First-principles data

## one H atom captured in an O vacancy in a-InGaSnO_x (In:Ga:Sn = 4:1:1), mean over sites
r²SCAN results
remark: a learned potential made the glass; not checked against measurements
insertion energy per H into the vacancy from H2 gas, empty charge state 0, filled charge state +1, E_F = CBM (negative means favourable): -0.71 eV
insertion energy per H into the vacancy from H2 gas, empty charge state +2, filled charge state +1, E_F = CBM (negative means favourable): -0.05 eV